formula; space group; system; method; remark; result
WMo₃Se₄Te₄; -; neutral Te-site vacancy (VTe) (site 2 of 4) in a sheet, 72 atoms/cell; HSEsol; doubtful; ionization potential 5.93 eV
A15 triniobium tin; Pm3̄n; Ni substituting for Sn (NiSn), 1 out of 8; DFT-PBEsol; -; mean density of states in a window of roughly ±0.4 eV centred on E_F 1.160 states/eV per atom